Simulation summary

Crystal	System	Functional	Net Bader charge on the adsorbate [e]	Work function change on adsorption [eV]	Highest harmonic wavenumber of the adsorbate [cm-1]
(CH3)3CNH2 adsorbed on Rh(111) precovered with 3.0 PF3 per nm²	1.01 nm² cell	rev-vdW-DF2	0.24	-0.89	3335